With transition-state theory on optB88-vdW//r2SCAN+rVV10, we obtain for the reaction O-[C3H9Si]* + HfCl4 → O-HfCl3* + [C3H9Si]Cl at a full inhibitor layer of (dimethylamino)trimethylsilane (bound by SiMe3(NMe2) + H* → SiC3H9* + C2H7N; 2.5 per nm²), less one molecule per cell, on amorphous HfO2 with 6.7 OH per nm² (1.19 nm² cell, gas at 10 Pa) (remark: not checked against measurements; one patch of a glass that a learned potential made; with estimated vibrations) a log10 of the net rate per site in s⁻¹, ignoring competing reactions (150 °C) of -14.2, a log10 of the net rate per site in s⁻¹, ignoring competing reactions (250 °C) of -9.0 and a log10 of the net rate per site in s⁻¹, ignoring competing reactions (350 °C) of -5.5. Calculations on the reaction Ru(dmbd)(CO)3 → Ru(dmbd)(CO)2* + CO* (Ru(dmbd)(CO)3 = tricarbonyl(2,3-dimethylbutadiene)ruthenium) at a full inhibitor layer of trimethoxy(propyl)silane (bound by Si(nPr)(OMe)3 → SiC5H13O2* + CH3O*; 1.7 per nm²) on bare TiN(100) (1.78 nm² cell, gas at 10 Pa) with transition-state theory on optB88-vdW//r2SCAN+rVV10 (remark: not checked against measurements; an unconfirmed saddle; its electronic state is in doubt; the product can fall back, so it assumes a further step that takes 1 s; with estimated vibrations) yield a log10 of the net rate per site in s⁻¹, ignoring competing reactions (150 °C) of -17.1, a log10 of the net rate per site in s⁻¹, ignoring competing reactions (250 °C) of -16.9 and a log10 of the net rate per site in s⁻¹, ignoring competing reactions (350 °C) of -16.8. Calculations on the reaction Hf(NMe2)4 → C8H23HfN4* + H* (by C-H scission; Hf(NMe2)4 = tetrakis(dimethylamido)hafnium) at a full inhibitor layer of isopropanol (bound by iPrOH → C3H7O* + ½ H2; 3.8 per nm²), less one molecule per cell, on bare Ru(0001) slab (surface cell area 1.57 nm², p = 10 Pa) with transition-state theory on rev-vdW-DF2//r2SCAN+rVV10 (remark: not checked against measurements; assumes that the H is carried off; no path to this product was searched; the inhibitors move aside, over an unknown barrier; with estimated vibrations) yield a log10 of the net rate per site in s⁻¹, ignoring competing reactions (150 °C) of -2.9, a log10 of the net rate per site in s⁻¹, ignoring competing reactions (250 °C) of -3.7 and a log10 of the net rate per site in s⁻¹, ignoring competing reactions (350 °C) of -4.1. With transition-state theory on rev-vdW-DF2//r2SCAN+rVV10, we obtain for the reaction OMe* + SiMe3(NMe2) → NMe2* + SiMe3(OMe) (SiMe3(NMe2) = (dimethylamino)trimethylsilane) on alpha-cristobalite SiO$_{2}$(101) with 4.9 surface OCH$_{3}$ sites/nm² (surface cell area 1.63 nm², p = 10 Pa) (remark: this method missed its lab check on sticking probabilities; a lower, reacted state exists) a log10 of the net rate per site in s⁻¹, ignoring competing reactions (150 °C) of -23.7, a log10 of the net rate per site in s⁻¹, ignoring competing reactions (250 °C) of -20.1, a log10 of the net rate per site in s⁻¹, ignoring competing reactions (350 °C) of -17.6 and a log10 of the net rate per site in s⁻¹, ignoring competing reactions (450 °C) of -15.8.